Calculated properties

Within r2SCAN+rVV10, a C atom (in a molecule with no bond to the surface; bonded to 2 H, C and Ru; one of 2 alike) of intact adsorbed (2,4-dimethylpentadienyl)(ethylcyclopentadienyl)ruthenium on SiO2(101) (α-cristobalite, single SiOH: 4.9 nm⁻²) (at a coverage of 0.61/nm²) is found to have a shortest bond length C-H of 1.08 Å, a longest bond length C-H of 1.09 Å, a bond length C-C of 1.43 Å, a bond length C-Ru of 2.17 Å and a height above the adsorbate-free surface's top heavy atom of 1.1 Å.

Within r2SCAN+rVV10, a C atom (in C2H7OSi; bonded to 3 H and Si; one of 2 alike) of the adsorbed product of the step O-SiMe2(NMe2)* + H2O → O-SiMe2(OH)* + HNMe2 (earlier: SiMe2(NMe2)2 binds at O-H and loses NMe2 as HNMe2) on hydroxyl-covered monoclinic HfO2(-111) with OH densities of 2.3 nm⁻² (terminal) and 2.3 nm⁻² (bridging) (at a coverage of 0.76/nm²) (remark: the product may have lower forms) is found to have a shortest bond length C-H of 1.09 Å, a longest bond length C-H of 1.10 Å, a bond length C-Si of 1.86 Å and a height above the adsorbate-free surface's top heavy atom of 1.4 Å.

A C atom (in C12H33HfN4; bonded to 3 H and N; one of 4 alike) of reacted Hf(NEtMe)4 (turned into C12H33HfN4 (with H from the slab, on O and Zr)) on hydroxylated monoclinic ZrO2 (-111) facet with 4.5 μ-OH groups per nm² (at a coverage of 0.75/nm²) was studied in r2SCAN+rVV10 (remark: other products may be lower), where its shortest bond length C-H equals 1.09 Å, its longest bond length C-H equals 1.10 Å, its bond length C-N equals 1.46 Å and its height above the adsorbate-free surface's top heavy atom equals 4.7 Å.

A C atom (in C14H17Ru; bonded to 2 H and C, and to 2 Ru of the surface) of the adsorbed product of the step Ru(EtCp)2 → C14H17Ru* + H* (Ru(EtCp)2 dissociates at a C-H bond of an ethyl's CH3) on clean Ru(0001) (at a coverage of 0.99/nm²) was studied in r2SCAN+rVV10 (remark: the product may have lower forms), where its shortest bond length C-H equals 1.11 Å, its longest bond length C-H equals 1.16 Å, its bond length C-C equals 1.54 Å, its shortest bond length C-Ru (to the surface) equals 2.16 Å, its longest bond length C-Ru (to the surface) equals 2.36 Å and its height above the adsorbate-free surface's top heavy atom equals 1.8 Å.

Within r2SCAN+rVV10, a C atom (bonded to 2 H and C, and to 3 Mo of the surface) of intact adsorbed C2H4 on clean Mo(110) (at a coverage of 0.89/nm²) (remark: at best metastable, as a reacted form is lower) is found to have a shortest bond length C-H of 1.10 Å, a longest bond length C-H of 1.14 Å, a bond length C-C of 1.50 Å, a shortest bond length C-Mo (to the surface) of 2.37 Å, a longest bond length C-Mo (to the surface) of 2.47 Å and a height above the adsorbate-free surface's top heavy atom of 1.8 Å.

A C atom (bonded to 3 H and N; one of 2 alike) of intact adsorbed HNMe2 on clean Rh(111) (at a coverage of 1.01/nm²) was studied in r2SCAN+rVV10, where its shortest bond length C-H equals 1.09 Å, its longest bond length C-H equals 1.10 Å, its bond length C-N equals 1.47 Å and its height above the adsorbate-free surface's top heavy atom equals 2.9 Å.

A C atom (in C10H31N5Ta; bonded to 3 H and N; one of 10 alike) of reacted Ta(NMe2)5 (turned into C10H31N5Ta (with H from the slab, on O)) on amorphous Al2O3 with a surface OH density of 7.2 nm⁻² (at a coverage of 0.45/nm²) was studied in r2SCAN+rVV10 (remark: one small patch, and a learned potential made the glass; the surface is metastable, as it has a lower form; other products may be lower), where its shortest bond length C-H equals 1.09 Å, its longest bond length C-H equals 1.10 Å, its bond length C-N equals 1.45 Å and its height above the adsorbate-free surface's top heavy atom equals 2.4 Å.

Within r2SCAN+rVV10, a C atom (in C6H18N3Sn; bonded to 3 H and N; one of 6 alike) of the adsorbed product of the step Si-H* + Sn(NMe2)4 → Si-Sn(NMe2)3* + HNMe2 on Si(100)-(2×1), with one H on each dimer atom (coverage 0.85 per nm²) (remark: the product may have lower forms) is found to have a shortest bond length C-H of 1.09 Å, a longest bond length C-H of 1.10 Å, a bond length C-N of 1.45 Å and a height above the adsorbate-free surface's top heavy atom of 4.5 Å.

A C atom (in CH3; bonded to 3 H, and to 2 Ir of the surface; one of 2 alike) of reacted SiMe3(NHSiMe3) (split into C4H13NSi2 (on Ir) and 2 × CH3 (on Ir)) on clean Ir(111) (at a coverage of 0.98/nm²) was studied in r2SCAN+rVV10 (remark: other products may be lower), where its shortest bond length C-H equals 1.09 Å, its longest bond length C-H equals 1.26 Å, its shortest bond length C-Ir (to the surface) equals 2.14 Å, its longest bond length C-Ir (to the surface) equals 2.19 Å and its height above the adsorbate-free surface's top heavy atom equals 1.9 Å.

Within r2SCAN+rVV10, a C atom (in C9H17N2Zr; bonded to 3 H and N; one of 4 alike) of reacted ZrCp(NMe2)3 (split into C9H17N2Zr (on O and Zn) and C2H6N (on Ga)) on bare a-InGaZnO4 surface (at a coverage of 0.86/nm²) (remark: one small patch, and a learned potential made the glass; other products may be lower) is found to have a shortest bond length C-H of 1.09 Å, a longest bond length C-H of 1.10 Å, a bond length C-N of 1.48 Å and a height above the adsorbate-free surface's top heavy atom of 0.8 Å.

A C atom (bonded to 3 H and C; one of 2 alike) of intact adsorbed iPrOH on clean Cu(111) (at a coverage of 1.14/nm²) was studied in r2SCAN+rVV10, where its shortest bond length C-H equals 1.09 Å, its longest bond length C-H equals 1.10 Å, its bond length C-C equals 1.51 Å and its height above the adsorbate-free surface's top heavy atom equals 3.4 Å.

Within r2SCAN+rVV10, a C atom (in C6H15O3Si; bonded to 3 H and C; one of 3 alike) of reacted Si(OEt)4 (split into C6H15O3Si (on W) and C2H5O (on W)) on clean W(110) (at a coverage of 0.88/nm²) (remark: other products may be lower) is found to have a shortest bond length C-H of 1.09 Å, a longest bond length C-H of 1.10 Å, a bond length C-C of 1.50 Å and a height above the adsorbate-free surface's top heavy atom of 3.6 Å.

Within r2SCAN+rVV10, a C atom (bonded to 3 H and Zr; one of 2 alike) of gaseous bis(cyclopentadienyl)dimethylzirconium (ZrCp2Me2) (isolated gas-phase molecule) is found to have a shortest bond length C-H of 1.09 Å, a longest bond length C-H of 1.10 Å and a bond length C-Zr of 2.27 Å.

Within r2SCAN+rVV10, a C atom (bonded to 3 H and N; C-N 1.46 Å) of intact adsorbed Zr(NMe2)4 on a-Si3N4 with 4.3 NH2/nm² and 4.3 NH/nm² (at a coverage of 0.86/nm²) (remark: one small patch, and a learned potential made the glass; the surface is metastable, as it has a lower form; partly dissociated, with a bond stretched by over 18%; a bond of the surface opens) is found to have a shortest bond length C-H of 1.09 Å, a longest bond length C-H of 1.10 Å and a height above the adsorbate-free surface's top heavy atom of 0.5 Å.

Within r2SCAN+rVV10, a C atom (bonded to 3 H and Pt; one of 3 alike) of intact adsorbed Pt(MeCp)Me3 on bare TiN(100) (coverage 0.86 per nm²) (remark: partly dissociated, with a bond stretched by over 18%) is found to have a shortest bond length C-H of 1.10 Å, a longest bond length C-H of 1.11 Å, a bond length C-Pt of 2.12 Å and a height above the adsorbate-free surface's top heavy atom of 2.7 Å.

A C atom (in C2H6N; bonded to 3 H and N; one of 2 alike) of the adsorbed product of the step Hf(NMe2)4 → Hf(NMe2)3* + NMe2* on clean (100) surface of germanium with p(2×2) ordering of buckled dimers (at a coverage of 0.78/nm²) was studied in r2SCAN+rVV10 (remark: the product may have lower forms), where its shortest bond length C-H equals 1.09 Å, its longest bond length C-H equals 1.10 Å, its bond length C-N equals 1.45 Å and its height above the adsorbate-free surface's top heavy atom equals 1.5 Å.

A C atom (bonded to 2 H, N and C; C-N 1.43 Å, C-C 1.51 Å) of intact adsorbed SiH3(NEt2) on pristine RuAl (110) facet (at a coverage of 1.00/nm²) was studied in r2SCAN+rVV10 (remark: at best metastable, as a reacted form is lower), where its shortest bond length C-H equals 1.09 Å, its longest bond length C-H equals 1.17 Å and its height above the adsorbate-free surface's top heavy atom equals 3.1 Å.